r2SCAN+rVV10 run on Si(111):H with one H on every top-layer Si atom, after uptake of 5.2 HF per nm², 1.15 nm² slab cell (remark: a rebuilt layer, which a real surface needn't reach; from a provisional projection) finished: pre-modification mean ICOHP of intact back bonds to Si for lifted surface Si coordinated by 2 added F = -5.55 eV, ICOHP averaged over the remaining back bonds to Si after the modification step, for a lifted surface Si bonded to 2 of the added F atoms = -5.91 eV